Computed values

formula	space group	functional	remark	formation energy [eV atom⁻¹]
Hg2BiCl	R3m	PW91	doubtful: it includes the strain energy of another functional's geometry	-0.15